First-principles data

crystal	symmetry	functional	lowest zone-center optical phonon frequency (negative if imaginary) [cm⁻¹]
RuWO5	I4mm	GGA-PBEsol	-154.4